DFT results

Calculations on non-polar orthorhombic (Pbcn) HfO2 with uncompensated vacancies on 4.69% of the O sites (no external stress, supercell composition Hf32O61) with r2SCAN+rVV10 (remark: not checked against measurements) yield a relative energy with respect to the ferroelectric Pca2_1 phase of 101.8 meV per formula unit. Calculations on an adlayer of acac on Ru(0001) (1.02 nm² cell, acac: acetylacetonate) with RPBE//rev-vdW-DF2 (remark: not checked against measurements; a forced packing, past saturation) yield an adlayer formation energy per adsorbate at 5.9 nm⁻², from CH4(g), H2O(g) and H2(g) of 8.22 eV. Calculations on gaseous VH4 (name: vanadium tetrahydride) with CCSD(T)//ωB97X-D3(BJ) (remark: not checked against measurements; spin-contaminated) yield an adiabatic IE with rearrangement upon ionization of 6.76 eV and an anion VDE of 2.69 eV. Calculations on the gas-phase dissociative electron attachment e⁻ + Zn(CH2tBu)Cl → ZnCl⁻ + CH2tBu with PBE0-D3(BJ)//ωB97X-D3(BJ) (remark: not checked against measurements) yield a thermochemical threshold Eth(0 K) of 0.92 eV. Calculations on the gas-phase reaction Ga(NEt2) → Ga(NHEt) + C2H4 with CCSD(T)//PBE0-D3(BJ) (remark: not checked against measurements; a lower saddle may have been missed) yield a ΔH^‡(298 K), single step of 275.5 kJ mol⁻¹. With DFT-PBEsol, we obtain for t-phase (P42/nmc) ZrO2 containing 12.5 at.% Y on a cation basis and compensating V_O on 3.12% of the O sites, with Y successively filling adjacent cation planes parallel to (001) of the polar phase (no external stress, supercell composition Zr28Y4O62) (remark: the tetragonal cell is distorted, and is tetragonal only on average; the cell is held, and may deform if free; the atoms moved further after the cell was relaxed, which leaves some stress) a ⟨ε∞⟩ of 5.37. Calculations on a C atom (bonded to O and 2 C, and to O of the surface) of intact adsorbed hexafluoroacetylacetone (enol) on pristine surface of amorphous InGaZnO4 (at a coverage of 0.86/nm²) with r2SCAN ΔSCF on r2SCAN+rVV10 geometries (remark: its lab check passed, but had no case like this; one small patch, and a learned potential made the glass; at best metastable, as a reacted form is lower; a bond of the surface opens) yield a C 1s BE (vs. E_vac of the adsorbate-free surface, one-point calibration to experiment) of 294.59 eV. With PBEsol ΔSCF on r2SCAN+rVV10 geometries, we obtain for a surface Al atom (bonded to 3 O, and to N of the adsorbate; 0.3 Å above the adsorbate-free surface's top heavy atom) beside intact adsorbed N2H4 on bare α-Al2O3(0001) (coverage 0.73 per nm²) (remark: its calibration, in a metal, may not carry over) an Al 2p3/2 BE (vs. E_vac of the adsorbate-free surface, one-point calibration to experiment) of 78.21 eV. Calculations on Ta on Ge's site in alpha-GeSe in Pnma (in the growth that favours it most, with chemical potentials relative to the elements of -1.91 eV for Ta and 0 eV for Ge) with r2SCAN+rVV10 with HSE06 band edges (remark: not checked against measurements) yield an E_form (EF at midgap) of 3.01 eV. With HSE06 on r2SCAN+rVV10 geometries, we obtain for an unsupported 6-cation-layer HfO2 (001) slab cleaved from the monoclinic P21/c phase (adsorbate: O as peroxide, atoms added per face per cell: 1, cell area: 26 Å²) (remark: not checked against measurements; the k-mesh can miss a band edge) an ionisation energy I (mean of top and bottom faces) of 8.14 eV, an electron affinity E_vac − EC (avg. of both sides) of 3.04 eV and a calculated bandgap energy (counting any surface states) of 5.11 eV. Calculations on the reaction HfI4 → HfI3* + I* at a full inhibitor layer of butanethiol (bound by BuSH → C4H9S* + ½ H2; 6.1 per nm²) on clean copper (111) surface (supercell area of 1.48 nm²) with optB88-vdW//r2SCAN+rVV10 (remark: not checked against measurements; a product has no bond to the surface, and might desorb; includes a rearrangement of the surface; the inhibitors move aside, over an unknown barrier) yield a final-state energy with products adsorbed, relative to reactants at infinite separation of -0.51 eV. Calculations on a Zn atom (bonded to 4 O; 3.45 Å from the defect) at an O vacancy (charge +2; the missing O was bonded to 1 In, 1 Ga and 1 Zn; nearest metals Ga at 2.3 Å, Zn at 2.4 Å, In at 2.5 Å, Ga at 2.7 Å and Zn at 3.2 Å) in a-InGaZnO (In:Ga:Zn = 1:3:6) with DFT (r2SCAN) (remark: such values missed their lab check; a learned potential made the glass) yield a zinc-67 quadrupolar coupling C_Q of 21.2 MHz and an EFG asymmetry parameter η of 0.70. Calculations on H/NiAl(100) adlayer system with atomic H on the Al termination (A = 1.0 nm²) with rev-vdW-DF2 (remark: not checked against measurements) yield a mean energy of formation per adsorbate from H2(g) at 14.1 per nm² of -0.24 eV, a mean energy of formation per adsorbate from H2(g) at 16.1 per nm² of -0.21 eV, a mean energy of formation per adsorbate from H2(g) at 20.1 per nm² of -0.14 eV and a mean energy of formation per adsorbate from H2(g) at 23.1 per nm² of -0.08 eV. Calculations on gaseous WSF2 (name: difluorosulfidotungsten) with r2SCAN-D4//ωB97X-D3(BJ) yield a ΔE_elec(triplet − singlet) of 0.19 eV. With rev-vdW-DF2 on r2SCAN+rVV10 geometries, we obtain for Au/h-BN free-standing monolayer with a pentagon-heptagon grain boundary, tilt angle 21.8°, homoelemental B-B bonds (one Au atom) (remark: not checked against measurements; from below, a trap on the path costs more to leave) a crossing barrier from the upper face to the lower face, with the landed adatom as initial state of 4.59 eV and a ΔE‡ for upward passage through the sheet, relative to the landing site on the lower face of 3.93 eV. With r2SCAN+rVV10//rev-vdW-DF2, we obtain for solid Sn(C6H11)3Cl (C6H11 has SMILES [CH-]1CCCCC1) (molecular crystal, space group P21/c, Z = 4 in the primitive cell) (remark: the same calculation in rev-vdW-DF2 missed its lab check on differences between like compounds; the crystal's structure is less sure, from a coarse mesh) a sublimation energy at 0 K without ZPE of 144.6 kJ mol⁻¹ and a sublimation enthalpy at 298 K, estimated as the static lattice energy magnitude minus 2RT of 139.7 kJ mol⁻¹. Calculations on FeB-type titanium monosilicide (r2SCAN-optimized geometry with lattice parameters b < c < a) with r2SCAN + Boltzmann transport with a constant mean free path (remark: this method missed its lab check; a component's sign depends on the scattering that is assumed; the bands' parts of the mean Hall coefficient nearly cancel, so unequal scattering could change even its sign) yield an ordinary RH (B ∥ a, B → 0, 295 K) of -7.99 ×10⁻¹⁰ m³/C, an ordinary low-field Hall coefficient RH for B ∥ b at 295 K (negative for electrons) of -21.8 ×10⁻¹⁰ m³/C, a low-field ordinary RH (295 K, H ∥ c) of 1.99 ×10⁻¹⁰ m³/C and a direction-averaged initial slope dρ_H/dB of the ordinary Hall resistivity at 295 K (negative if electron-like) of -9.28 ×10⁻¹⁰ m³/C. Calculations on C54 titanium digermanide in Fddd (a < b < c) with LAK (remark: not checked against measurements) yield a ρλ along the a axis at constant λ of 12.6 ×10⁻¹⁶ Ω m², a ρ₀λ product along b (constant mean free path approximation) of 14.6 ×10⁻¹⁶ Ω m², a resistivity–mean free path product for transport along c, constant-λ approximation of 15.4 ×10⁻¹⁶ Ω m² and a product of bulk resistivity and electron mean free path, averaged over current directions, with constant mean free path of 14.1 ×10⁻¹⁶ Ω m². Calculations on the gas-phase dissociative ionization e⁻ + AlCl2(NMe3) → AlCl2⁺ + NMe3 + 2 e⁻ with r2SCAN-D4//ωB97X-D3(BJ) (remark: not checked against measurements) yield a thermochemical threshold Eth(0 K) of 9.37 eV. Calculations on the gas-phase dissociative ionization e⁻ + ZnH(NEtMe) → Zn(NEtMe) + H⁺ + 2 e⁻ with ωB97M-V//ωB97X-D3(BJ) (remark: not checked against measurements) yield a thermochemical threshold Eth(0 K) of 16.99 eV. Calculations on the gas-phase dissociation Mo(C4H6)(CO)4 → Mo(CO)4 + 1,3-C4H6 (ligand: butadiene) with r2SCAN-D4//ωB97X-D3(BJ) (remark: not checked against measurements) yield a bond dissociation energy D_0 of 2.02 eV. With rev-vdW-DF2, we obtain for the band of the Si-H stretch of SiH2 bonded to two O (2 modes per cell) at the reacting site after the step O-SiH3* + H2O → O-SiH2(OH)* + H2 (earlier: SiH3(NiPr2) binds at O-H and loses NiPr2 as HNiPr2) on SiO2(101) (α-cristobalite, 4.9 single silanols/nm²) (simulation cell of 1.6 nm²) (remark: such values missed their lab check in r2SCAN+rVV10; the product may have lower forms) an intensity-weighted mean harmonic frequency of 2193 cm-1. With scalar-relativistic r2SCAN, we obtain for the V–Ba pair (neutral atoms, isolated) (lowest electronic state found, unrestricted calculation) a net number of unpaired electrons at 0.7 Å of 1, a net number of unpaired electrons at 0.8 Å of 1, a net number of unpaired electrons at 0.9 Å of 1, a net number of unpaired electrons at 1 Å of 1, a net number of unpaired electrons at 1.1 Å of 1 and a net number of unpaired electrons at 1.2 Å of 3. With r2SCAN+rVV10, we obtain for the etch step *WO + *F → WOF(g) (the W is an adatom, and takes F from the terrace) on W(110) + 3.5 F nm⁻² (terrace) (cell area 1.13 nm²) (remark: not checked against measurements; the open-shell product is less sure) a ΔE to the separated products of 5.64 eV and an E_des of the gaseous product of 6.46 eV.